## In₄BiTe₃ in I4/mmm
HISS results
near-Fermi-level density of states (DOS, window half-width ≈ 0.2 eV): 0.320 states/eV per atom

## TiNbSi₄ in F222, [010] axis strained uniaxially by -2.4%
DFT (r2SCAN) results
near-Fermi-level density of states (DOS, window half-width ≈ 0.2 eV): 0.242 states/eV per atom
E_strain: 8.911 meV per atom
σ_uniaxial (tensile > 0): -8.288 GPa

## NiAu₂In₃ in P3m1
DFT-PBEsol results
density: 10.93 g cm⁻³
⟨d_NN⟩: 2.678 angstrom
lattice parameter a: 3.492 angstrom
lattice constant c: 11.47 angstrom
mean bond length between the Au site and its 12 nearest neighbours: 3.102 angstrom

## ZnRhTe in F4̄3m, constrained to the MnRhTe lattice
DFT (LDA) results
near-Fermi-level density of states (DOS, window half-width ≈ 0.2 eV): 0.470 states/eV per atom
average v_F: 6.241 10⁵ m/s

## MgHf₃N₄ in I4/mmm
N12 results
near-Fermi-level density of states (DOS, window half-width ≈ 0.2 eV): 0.197 states/eV per atom

## ZnHgSSe in P3m1
HSEsol results
calculated direct gap E_g,dir: 1.160 eV

## MoCu in Pmma
WC results
near-Fermi-level density of states (DOS, window half-width ≈ 0.2 eV): 0.743 states/eV per atom
average v_F: 3.777 10⁵ m/s

## Pt₃Te₂ in R32, -0.75% equibiaxial strain in (112̄0)
DFT (r2SCAN) results
near-Fermi-level density of states (DOS, window half-width ≈ 0.2 eV): 0.297 states/eV per atom
E_strain: 1.279 meV per atom
mean in-plane stress σ_∥ (positive = tensile): -1.265 GPa